Calculated properties

Compound  Method  Remark  Energy separation to the next conduction band at the CBM [eV]  Minimum energy separation to the next conduction band for states near the CBM [eV]  Separation ΔE between the top valence band and the next lower band at the hole band edge [eV]  Minimum splitting between the top two valence bands near the VBM [eV]
NaCl-type LiH  r2SCAN+rVV10  or more  5.00  5.00  3.00  3.00